Calculated properties

Within r2SCAN+rVV10, RbDySe2 in R-3m (remark: 4f levels left out) is found to have a calculated E_gap of 2.23 eV.
trigonal Mn3Si2O25P6 in #163 was studied in r2SCAN+U, where its magnetization M equals 0.00 μ_B/atom.
The (001) surface of Ni6Pd5Ge6 in Cmm2 was studied in the study of adsorption in HSE06+D4 (starting from r2SCAN's structures) (remark: on one of two sides that nearly tie), where its ΔE_ads(CO) at the HSE06-D4 level equals -1.02 eV.
rhombohedral Mg4As2Te in #166 was studied in HSE06+D3, where its enthalpy of formation equals -0.83 eV atom⁻¹.
Within DFT-r2SCAN, the (10-11) surface of Zr2AlN in P63/mmc is found to have a surface energy per unit area of 1.74 J m-2.
tetragonal Ti2SrRb2O6 in #139 was studied in DFT-r2SCAN, where its magnetization M equals 0.00 μ_B/atom.
Within DFT-r2SCAN, monoclinic Ti6Hf2ScN11 in #8 (anion: N) is found to have a ΔE_hydrolysis (to NH3) of -1.60 eV per H₂O.
Li2MgPtTi2O8 in P43212 was studied in DFT-HSE06, where its calculated minimum direct band gap equals 4.03 eV.
Within DFT-r2SCAN, orthorhombic CdS2 in #58 is found to have a mass per unit volume of 4.48 g/cc and an energy of cohesion of 2.78 eV atom⁻¹.
A (130)-oriented surface of orthorhombic Ti2HfO in #65 was studied in DFT-r2SCAN, where its surface energy per unit area equals 2.30 J m-2.
orthorhombic In4BaO7 in #63 was studied in DFT-r2SCAN, where its mass per unit volume equals 6.96 g/cc, its energy relative to the most stable decomposition products equals 94 meV per atom and its energy of cohesion equals 4.57 eV atom⁻¹.
Within DFT-r2SCAN, the (110) surface of Ag2MgGeS4 in I-4 is found to have a surface energy per unit area of 0.62 J m-2.